Calculated properties

Calculations on an O vacancy with added S near the interface of HfO2/SiO2 on Si0.75Ge0.25(001) strained to Si (0.1 Å into the amorphous SiO2 from interface 1, the upper (001) face of Si0.75Ge0.25 against SiO2) with r²SCAN (remark: one site in one model; shallow levels aren't counted) yield a charge state stable throughout the band gap of Si0.75Ge0.25 of 0.00 e.
Calculations on a Zn atom (bonded to 4 O; 2.49 Å from the defect) at an O vacancy holding two H (charge 0; as two H on metals; the missing O was bonded to 2 Ga and 1 Zn; nearest metals Ga at 1.7 Å, Ga at 1.9 Å, Zn at 2.0 Å, Zn at 3.0 Å and Ga at 3.1 Å) in a-GaZnO (Ga:Zn = 2:1) with HSE06 on r²SCAN geometries (remark: such values missed their lab check; a learned potential made the glass) yield a ⁶⁷Zn NMR quadrupolar coupling parameter C_Q of 27.6 MHz.